Simulation summary

According to a mean-field microkinetic model on rev-vdW-DF2 (worse than guessing on published processes), TaI5/SiH2I2 thermal ALD of TaSi2 (TaI5 dosed first) on Si-terminated TaSi2(10-12) (doses: 10 Pa for 2 s then 100 Pa for 10 s, with 5 s purges) (remark: this model missed its lab check; growth from the precursor alone may be false; whether it grows is reversed if a metal atom can join or leave the film with one halogen; saturation is unsure, as dense layers rebuild the surface; no growth of TaSi2; that may be false, as this functional puts deposition too far uphill) has a net Si GPC at 100 °C of 0.00 atoms/nm² and a net Ta GPC at 100 °C of 0.00 atoms/nm².
At the a mean-field microkinetic model on optB88-vdW//rev-vdW-DF2 (worse than guessing on published processes) level, thermal TiSi2 ALD (first pulse: TiCl4, second pulse: SiH3CH3, substrate: Si-terminated TiSi2(111), Strukturbericht C54) (doses: 10 Pa for 2 s then 100 Pa for 10 s, with 5 s purges) (remark: this model missed its lab check; saturation is unsure, as dense layers rebuild the surface; no growth of TiSi2, with solid SiC favoured; that may be false, as this functional puts deposition too far uphill; not yet steady) shows a net Si GPC at 100 °C of 0.00 atoms/nm² and a net Ti GPC at 100 °C of 0.00 atoms/nm².
According to a mean-field microkinetic model on optB88-vdW//rev-vdW-DF2 (worse than guessing on published processes), WSi2 thermal ALD with alternating WF6 and SiH3Cl pulses, WF6 first, on Si-terminated tetragonal WSi2(112) (doses: 10 Pa for 2 s then 100 Pa for 10 s, with 5 s purges) (remark: this model missed its lab check; some by-products' volatility is assumed; saturation is unsure, as dense layers rebuild the surface; no growth of WSi2; that may be false, as this functional puts deposition too far uphill; not yet steady) has a net Si GPC at 200 °C of 0.00 atoms/nm² and a net W GPC at 200 °C of 0.016 atoms/nm².